Crystal	Space group	Method	Result
CdCl6NaV	P-31c	r2SCAN+U+rVV10 shifted to the HSE06 gap	ordinary index n_o at 589 nm (E ⊥ c) 1.87; refractive index n in the crystallographic c direction at λ = 589 nm 1.83
C15H12FN3O	P2_1	r2SCAN+rVV10 shifted to the HSE06 gap	589 nm refractive index for polarization 29° off the c-axis 1.79; real part of the refractive index for E ∥ b at 589 nm 1.90; 589 nm refractive index along an indicatrix axis inclined at 29° to a 1.92
AgInMn2S4	I-42m	r2SCAN shifted to the HSE06 gap	ordinary index n_o at 589 nm (E ⊥ c) 2.55; refractive index n in the crystallographic c direction at λ = 589 nm 2.54
Cs3ScSe6Y2	C2/m	r2SCAN+rVV10 shifted to the HSE06 gap	index of refraction at 589 nm for light polarized perpendicular to the ab-plane 2.40; real part of the refractive index for E ∥ b at 589 nm 2.51; RI at 589 nm (along a) 2.51
Sc4Ti3O12	P1	r2SCAN shifted to the HSE06 gap	589 nm refractive index for polarization 41° off the c-axis 2.22; refractive index n at 35° from [010] (λ = 589 nm) 2.26; 589 nm refractive index along an indicatrix axis inclined at 49° to a 2.30
BiBrS	Pnma	r2SCAN+rVV10 shifted to the HSE06 gap	RI at 589 nm (along a) 2.93; real part of the refractive index for E ∥ b at 589 nm 3.04; refractive index n in the crystallographic c direction at λ = 589 nm 2.94
ErHo2O6Rb3	C2/m	r2SCAN shifted to the HSE06 gap	index of refraction at 589 nm for light polarized perpendicular to the ab-plane 1.81; RI at 589 nm (along a) 1.87; real part of the refractive index for E ∥ b at 589 nm 1.87
C14H18Co2N2O14	P-1	r2SCAN+U+rVV10 shifted to the HSE06 gap	refractive index n at 29° from [010] (λ = 589 nm) 1.67; 589 nm refractive index along an indicatrix axis inclined at 49° to a 1.75; 589 nm refractive index for polarization 41° off the c-axis 1.83
Sr2NiF8	C2/m	r2SCAN+U shifted to the HSE06 gap	real part of the refractive index for E ∥ b at 589 nm 1.61; 589 nm refractive index for polarization 37° off the c-axis 1.64; 589 nm refractive index along an indicatrix axis inclined at 18° to a 1.71
C11H11CdNO5	P-1	r2SCAN+rVV10 shifted to the HSE06 gap	589 nm refractive index along an indicatrix axis inclined at 47° to a 1.61; refractive index n at 11° from [010] (λ = 589 nm) 1.74; 589 nm refractive index along an indicatrix axis inclined at 43° to a 1.84
BaBi7O24Ti6	P1	r2SCAN shifted to the HSE06 gap	refractive index n at 20° from [010] (λ = 589 nm) 2.51; 589 nm refractive index for polarization 39° off the c-axis 2.56; 589 nm refractive index along an indicatrix axis inclined at 32° to a 2.66
BrCl3V	P2_1/m	r2SCAN+U+rVV10 shifted to the HSE06 gap	589 nm refractive index along an indicatrix axis inclined at 26° to a 1.95; refractive index n at 6° from [010] (λ = 589 nm) 1.96; 589 nm refractive index for polarization 25° off the c-axis 2.08
Ba2ClCrO3	P4/nmm	r2SCAN+U shifted to the HSE06 gap	ordinary index n_o at 589 nm (E ⊥ c) 2.05; refractive index n in the crystallographic c direction at λ = 589 nm 2.01
AgNpScSe4	Imma	r2SCAN+rVV10 shifted to the HSE06 gap	RI at 589 nm (along a) 3.15; real part of the refractive index for E ∥ b at 589 nm 3.35; refractive index n in the crystallographic c direction at λ = 589 nm 3.35
NiO24P6Ti4	R-3	r2SCAN+U shifted to the HSE06 gap	ordinary index n_o at 589 nm (E ⊥ c) 1.89; refractive index n in the crystallographic c direction at λ = 589 nm 1.87
MnNdOSb	P4/nmm	r2SCAN shifted to the HSE06 gap	ordinary index n_o at 589 nm (E ⊥ c) 3.71; refractive index n in the crystallographic c direction at λ = 589 nm 3.68
C12H28Cl2CuN4O2	P-1	r2SCAN+rVV10 shifted to the HSE06 gap	589 nm refractive index for polarization 9° off the c-axis 1.63; refractive index n at 27° from [010] (λ = 589 nm) 1.66; 589 nm refractive index along an indicatrix axis inclined at 30° to a 1.70
CsKO7U2	P4/mmm	r2SCAN shifted to the HSE06 gap	ordinary index n_o at 589 nm (E ⊥ c) 2.06; refractive index n in the crystallographic c direction at λ = 589 nm 2.04
KTe2Tm	R-3m	r2SCAN+rVV10 shifted to the HSE06 gap	ordinary index n_o at 589 nm (E ⊥ c) 2.81; refractive index n in the crystallographic c direction at λ = 589 nm 2.54
AcCuOS	P4/nmm	r2SCAN shifted to the HSE06 gap	ordinary index n_o at 589 nm (E ⊥ c) 2.59; refractive index n in the crystallographic c direction at λ = 589 nm 2.42
AlTa2O6	P42/mnm	r2SCAN shifted to the HSE06 gap	ordinary index n_o at 589 nm (E ⊥ c) 1.96; refractive index n in the crystallographic c direction at λ = 589 nm 1.82
Cs3O7RbV2	C2/m	r2SCAN shifted to the HSE06 gap	589 nm refractive index for polarization 38° off the c-axis 1.76; real part of the refractive index for E ∥ b at 589 nm 1.84; 589 nm refractive index along an indicatrix axis inclined at 25° to a 1.85
BNaO6Si2	C2/c	r2SCAN shifted to the HSE06 gap	real part of the refractive index for E ∥ b at 589 nm 1.55; 589 nm refractive index for polarization 21° off the c-axis 1.55; 589 nm refractive index along an indicatrix axis inclined at 51° to a 1.56
Cd2O14P4Si	C2/c	r2SCAN shifted to the HSE06 gap	589 nm refractive index for polarization 18° off the c-axis 1.60; 589 nm refractive index along an indicatrix axis inclined at 32° to a 1.62; real part of the refractive index for E ∥ b at 589 nm 1.63
CrCs2PdS4	Fddd	r2SCAN+rVV10 shifted to the HSE06 gap	RI at 589 nm (along a) 3.94; real part of the refractive index for E ∥ b at 589 nm 2.35; refractive index n in the crystallographic c direction at λ = 589 nm 2.77
BrCdHS	P6_3mc	r2SCAN+rVV10 shifted to the HSE06 gap	ordinary index n_o at 589 nm (E ⊥ c) 2.12; refractive index n in the crystallographic c direction at λ = 589 nm 2.05
BaPb2F6	C2/m	r2SCAN shifted to the HSE06 gap + SOC	589 nm refractive index for polarization 6° off the c-axis 1.64; real part of the refractive index for E ∥ b at 589 nm 1.66; refractive index n for 589 nm light polarised nearly normal to the b–c plane 1.67
F2O6P2Pa	P-3m1	r2SCAN+rVV10 shifted to the HSE06 gap	ordinary index n_o at 589 nm (E ⊥ c) 1.65; refractive index n in the crystallographic c direction at λ = 589 nm 1.58
BaCCuF2O3	Pbcm	r2SCAN shifted to the HSE06 gap	RI at 589 nm (along a) 1.68; real part of the refractive index for E ∥ b at 589 nm 1.76; refractive index n in the crystallographic c direction at λ = 589 nm 1.60
BaF5Y	C2/c	r2SCAN shifted to the HSE06 gap	refractive index n in the crystallographic c direction at λ = 589 nm 1.40; real part of the refractive index for E ∥ b at 589 nm 1.41; refractive index at 589 nm normal to the bc plane 1.42
K3Se8Y3Zr	R-3m	r2SCAN+rVV10 shifted to the HSE06 gap	ordinary index n_o at 589 nm (E ⊥ c) 2.68; refractive index n in the crystallographic c direction at λ = 589 nm 2.37
C15H17F2NO	P-1	r2SCAN+rVV10 shifted to the HSE06 gap	refractive index n at 43° from [010] (λ = 589 nm) 1.58; 589 nm refractive index along an indicatrix axis inclined at 36° to a 1.74; 589 nm refractive index for polarization 24° off the c-axis 1.75